Calculated properties

formula & symmetry & case & method & remark & spin density integrated over the atom's Voronoi cell [electrons] \\
\hline
ferroelectric orthorhombic HfO$_{2}$ & - & aluminum–tantalum defect pair ($\mathrm{Al_{Hf}}$–$\mathrm{Ta_{Hf}}$), charge +1, spin 1/2, about C1 symmetry, nucleus: Hf with 7 O at 2.01 to 2.33 Å, 2.33 Å from the atom with the most spin & DD-PBE0 on HSE06 geometries & the electron may be partly the host's own & -0.006 \\
4H-SiC & - & sulfur–vacancy defect pair ($\mathrm{S_{C}}$–$\mathrm{V_{Si}}$), 4H polytype, charge -1, spin 1/2, on the hexagonal site of C and the quasi-cubic site of Si, about C1 symmetry, nucleus: Si with 4 C at 1.85 to 1.89 Å, 1.85 Å from the atom with the most spin & DD-PBE0 on HSE06 geometries & - & 0.017 \\
ordered Hf$_{0.5}$Zr$_{0.5}$O$_{2}$ & Pc, #7 & titanium–hydrogen defect pair ($\mathrm{Ti_{Hf}}$–$\mathrm{H_{i}}$), polar orthorhombic phase, Hf and Zr in alternate (001) planes, charge -3, spin 1, about C1 symmetry, nucleus: Ti with 7 O at 2.18 to 2.42 Å, part of the defect and with the most spin & DD-PBE0 on HSE06 geometries & - & 1.640 \\
corundum (Al$_{2}$O$_{3}$) & - & chlorine–gallium defect pair ($\mathrm{Cl_{O}}$–$\mathrm{Ga_{Al}}$), charge +2, spin 1/2, about C1 symmetry, nucleus: Al with 6 O at 1.81 to 2.02 Å, 1.86 Å from the atom with the most spin & r2SCAN on HSE06 geometries & - & -0.008 \\